First-principles data

Mn3Ru3Sn2 (P4mm), on the lattice of Mn3Co3Sn2
functional: PBEsol
mean NN distance: 2.576 Å
average distance from the Ru site to its 12 nearest neighbors: 2.677 Å